Computed values

Within PET-OMAD-S (machine-learned potential), hexagonal Cu₆ZnGe in P-6m2, no. 187 (-1% uniaxial strain along [0001]) is found to have an energy relative to the unstrained structure of 0.654 meV/atom and a uniaxial stress (tension positive) of -1.794 GPa. Within DFT-PBEsol, a 2D form of MgO is found to have an electron affinity (EA) of 1.95 eV.